r²SCAN predicts that Sr as a dilute alloying solute in CeZn3 (Pnma) (remark: it replaces Ce; with a chemical potential of -0.45 eV for the replaced atom) has a solution energy relative to the elemental solute of 0.16 eV.
r2SCAN with HSE06 band edges gives a native Sn interstitial (Sn_i) in KTP-type KSnO(PO4) (optimal growth conditions for forming the defect) (remark: further charges may be stable) a formation energy with the Fermi level at midgap of 0.48 eV.